Calculations on a bilayer of GaSe-type GaInTe2 (Te-Ga-In-Te from the bottom) in AbbA BaaB stacking (registry given bottom first, anions in caps) with DFT-LDA (remark: not checked against measurements) yield an interlayer gap Δz between the interfacial atomic planes of 3.228 Å, a Δφ (electrostatic potential in vacuum, above minus below) of -207.4 mV, an interlayer shear frequency ωS in the rigid-layer model of 12.7 cm-1 and an interlayer breathing mode frequency in the rigid-layer approximation of 23.3 cm-1.
With r2SCAN meta-GGA, we obtain for a Ga atom (bonded to 5 O; 3.28 Å from the defect) at an O vacancy (charge 0; the missing O was bonded to 2 In and 1 Ga; nearest metals Ga at 1.5 Å, In at 2.4 Å, In at 2.5 Å, Zn at 2.9 Å and Ga at 2.9 Å) in amorphous InGaZnO_x (In/Ga/Zn molar ratio 2/3/1) (remark: not checked against measurements; a learned potential made the glass; with the core hole its sign may differ) a Ga 1s binding energy shift in the initial-state approximation, relative to the Ga mean in the pristine film of -0.31 eV and an initial-state gallium 1s core-electron binding energy minus that of the same atom without the defect of -0.03 eV.
Calculations on substitutional As on the N site at a pure-screw threading dislocation (b = c) in aluminum nitride (AlN) (P63mc) ([0001] Burgers vector, [0001] line, energetically preferred core among those found, defect–defect distance along the line 10.0 Å) with r2SCAN meta-GGA yield an As nearest-neighbour distance at the dislocation core (q = 0) of 2.47 Å, a net atomic charge of As at the dislocation core from Löwdin population analysis, charge state 0 of -0.30 e, a lowest-energy site to core center distance (q = 0) of 1.7 Å and an excess Voronoi volume of its most stable site in the clean dislocation core, for charge state 0 of 24.5 %.
With PBE0-D3(BJ)//ωB97X-D3(BJ), we obtain for the gas-phase dissociative electron attachment e⁻ + Nb(O)HEt2 → Nb(O)Et2⁻ (rearranged) + H (remark: not checked against measurements; a ground state's spin is unsure) an Eth (thermochemical, 0 K) of 2.38 eV.
Calculations on gaseous CuCp(PF3) (name: (cyclopentadienyl)(trifluorophosphine)copper) with G0W0@ωB97X-D3(BJ)//ωB97X-D3(BJ) (remark: not checked against measurements) yield a binding energy of occupied level 1, counted from the highest, with levels of like energy grouped of 8.1 eV, a binding energy of occupied level 2, counted from the highest, with levels of like energy grouped of 10.2 eV, a binding energy of occupied level 3, counted from the highest, with levels of like energy grouped of 10.6 eV, a binding energy of occupied level 4, counted from the highest, with levels of like energy grouped of 11.1 eV, a binding energy of occupied level 5, counted from the highest, with levels of like energy grouped of 12.9 eV and a binding energy of occupied level 6, counted from the highest, with levels of like energy grouped of 12.9 eV.
With LAK on r²SCAN geometries, we obtain for an O atom (bonded to 3 In and 1 Zn; 2.92 Å from the defect) at interstitial H (charge -1; as H on metal; nearest metals In at 1.9 Å, In at 2.2 Å, Ga at 2.8 Å, Zn at 2.9 Å and In at 2.9 Å) in amorphous InGaZnO_x (In/Ga/Zn molar ratio 3/1/1) (remark: such values missed their lab check; a learned potential made the glass; usually not the lowest form at this charge) a C_Q (e²qQ/h) of ¹⁷O of -2.13 MHz.
Calculations on the reaction Si-Si + H2 → Si-H + H-Si of one molecule with one Si-Si bond in Si44O66 model of amorphous SiOₓ with x = 1.5 (for one 2.36 Å Si–Si bond giving a low transition state and a low product, where the attacked Si has 2 O and 2 Si nearest neighbours and the leaving Si has 2 O and 2 Si at 100°, 101° and 108° to the bond) with r²SCAN+rVV10 (remark: the glass is a bond-switching model) yield a ZPE(pre-reaction complex) − ZPE(free molecule) − ZPE(empty glass) of 0.14 eV and a zero-point energy correction to the reaction energy (relative to the free gas and the empty glass) of 0.19 eV.
With PW6B95-D3(BJ)//ωB97X-D3(BJ), we obtain for the product complex of the gas-phase protolysis Rh(C2H4)2(acac) + N2H4 → Rh(NH2NH)(C2H4)2 + Hacac (singlet; Hacac: acetylacetone (enol), acac: acetylacetonate) (remark: not checked against measurements) a 298 K enthalpy referenced to the isolated reactants of 55.2 kJ mol⁻¹.
Calculations on F on O's site next to In on Sn's site in rutile SnO2 (P42/mnm) (charge +1, spin 1/2, about Cs symmetry, nucleus: Sn with 6 O at 2.00 to 2.17 Å, 2.17 Å from the atom with the most spin) with HSE06 hybrid DFT (remark: the isotropic part lacks core polarization) yield a smallest-magnitude principal value of the ¹¹⁹Sn hyperfine tensor of 102 MHz, an intermediate-magnitude principal value of the ¹¹⁹Sn hyperfine tensor of 106 MHz and an A(¹¹⁹Sn) principal value (largest in magnitude) of 118 MHz.
Calculations on a Zr atom (bonded to 4 N, and to 2 Ru of the surface) of intact adsorbed Zr(NEtMe)4 on pristine Ru(0001) (coverage 0.63 × 10¹⁴ cm⁻²) with r²SCAN ΔSCF on r²SCAN+rVV10 geometries (remark: not checked against measurements; less sure for a transition metal in a compound) yield a core-level Zr 3d5/2 binding-energy shift (relative to Zr bonded to 4 N in gaseous Zr(NEtMe)4, after adding the adsorbate-free surface's work function) of -0.11 eV, an initial-state part of the Zr 3d5/2 shift (relative to Zr bonded to 4 N in gaseous Zr(NEtMe)4, after adding the adsorbate-free surface's work function) of 2.26 eV and a final-state (screening) part of the Zr 3d5/2 shift (relative to Zr bonded to 4 N in gaseous Zr(NEtMe)4, after adding the adsorbate-free surface's work function) of -2.37 eV.
Calculations on Ruddlesden-Popper Sr4Ti3O10 with 1 Ba for Sr in 2 formula units (stress-free, space group Amm2) with r²SCAN+rVV10 (remark: not checked against measurements) yield an average Sr bond length of 2.701 Å, a shortest bond distance involving strontium of 2.465 Å, a Sr-site ECoN of 10.0, a maximum displacement d_max of Sr from its ideal site of 0.04 Å, an average Ba bond length of 2.791 Å and a shortest bond distance involving barium of 2.764 Å.
With HSE06 hybrid DFT, we obtain for a complex of Y replacing Al and Zr replacing Al in α-Al2O3 (R-3c) (most favourable atomic arrangement for each defect charge) (remark: not checked against measurements) a min eig(Pij), elastic dipole tensor, q = +1, EF − E_VBM = 0 (positive for expansion) of 32.4 eV, a median eigenvalue of Pij for q = +1 and EF = Ev (positive = lattice expansion) of 40.4 eV and a largest principal value of the elastic dipole tensor in charge state +1 with the Fermi level at the VBM (positive for lattice expansion) of 40.4 eV.